DFT results

## Cd3Hg2Se2Te3 [Cm], (010) surface, 6.7 Å film
DFT-HSE06 results
theoretical band gap: 1.82 eV

## Zr₂Ga (10-10) [P6₃/mmc, hexagonal], 8.3 Å thick film
DFT-HSE06 results
remark: doubtful
density of states within about 0.2 eV of the Fermi level: 1.048 states/eV per atom